fluorinated bixbyite In2O3(111) slab with 3.4 bridge-site F atoms per nm² of surface, surface In atom (bonded to 4 O, and to F of the adsorbate; 1.2 Å below the adsorbate-free surface's top heavy atom) beside reacted MoF6 (split into F5MoO (with O from the slab, on In) and F (on In)), coverage 0.56 × 10¹⁴ cm⁻²
functional: r²SCAN ΔSCF on r²SCAN+rVV10 geometries
remark: its lab check passed, but had no case like this; other products may be lower
core-level In 3d5/2 binding-energy shift (relative to the substrate's own line): 0.44 eV
initial-state part of the In 3d5/2 shift (relative to the substrate's own line): 0.26 eV
final-state (screening) part of the In 3d5/2 shift (relative to the substrate's own line): 0.18 eV